First-principles data

| compound | symmetry | case | measured | method | result |
|---|---|---|---|---|---|
| trigonal Mg2SnS3 | P-3m1 | - | - | DFT-PBEsol | density 3.716 g cm⁻³; average nearest-neighbor distance 2.657 angstrom; lattice parameter along the a axis 3.785 angstrom; c 9.490 angstrom; average distance from the Mg site to its 6 nearest neighbors 2.622 angstrom |
| orthorhombic dimagnesium silicate (Mg2SiO4) | Cmc21 | 5 GPa | Mg2SiO4 (forsterite) at ambient pressure: refractive index 1.65 (at 589 nm, mean of principal indices) | N12 | average ε_∞ 3.104; directionally averaged long-wavelength refractive index 1.762 |
| monoclinic Cu2ZnIn2Se4S | Cm | - | - | DFT (r2SCAN) | ΔE_f -0.63 eV/atom |
| tetragonal BaPbGa2Al2Se8 | P422 | - | - | DFT (r2SCAN) | theoretical energy gap 2.34 eV |